Calculated properties

* rutile SnO2, Os-for-Sn substitution, charge +1, spin 3/2, about D2h symmetry, nucleus: Sn with 6 O at 2.05 to 2.12 Å, 3.72 Å from the atom with the most spin, mean of 4 alike: DD-PBE0 on HSE06 geometries (remark: the isotropic part lacks core polarization) isotropic component of the tin-119 hyperfine tensor -15.1 MHz, ¹¹⁹Sn dipolar hyperfine coupling T (A∥ = a_iso + 2T) -1.69 MHz